Computed values

crystal & case & functional & remark & result \\
\hline
amorphous In-Ga-Zn-O (In:Ga:Zn = 3:1:1) & Zn atom (bonded to 4 O; 2.82 Å from the defect) at interstitial H (charge +1; as a hydroxyl; nearest metals Zn at 2.5 Å, In at 2.7 Å, Zn at 2.7 Å, In at 2.8 Å and Zn at 2.8 Å) & r2SCAN & such values missed their lab check; a learned potential made the glass; the sign means little, as η is near 1 & electric quadrupole interaction constant C_Q(⁶⁷Zn) -26.9 MHz; η_Q 1 \\
a-InGaZnO4 obtained at a quenching rate of 270 K ps⁻¹ & Zn atom (bonded to 5 O at 1.97 to 2.10 Å), defect-free, quenched sample 4 & r2SCAN with semicore states & such values missed their lab check; a learned potential made the glass & electric quadrupole interaction constant C_Q(⁶⁷Zn) -6.6 MHz \\
amorphous In-Ga-Zn-O (In:Ga:Zn = 3:1:2) & Zn atom (bonded to 4 O at 1.89 to 2.11 Å), defect-free, quenched sample 4 & r2SCAN & such values missed their lab check; a learned potential made the glass & electric quadrupole interaction constant C_Q(⁶⁷Zn) 29.2 MHz; η_Q 0.60 \\
amorphous In-Ga-Zn-O (In:Ga:Zn = 5:1:3) & Zn atom (neighbours O at 1.93, 1.97, 2.01 and 2.02 Å; nearest metal In at 3.05 Å; 2.17 Å from the defect) at interstitial H (charge +1; as a hydroxyl; nearest metals Zn at 2.2 Å, Ga at 2.5 Å, In at 2.7 Å, In at 2.7 Å and In at 2.7 Å) & LAK on r2SCAN geometries & such values missed their lab check; a learned potential made the glass; the structure isn't a minimum in HSE06 & electric quadrupole interaction constant C_Q(⁶⁷Zn) -18.9 MHz; η_Q 0.40 \\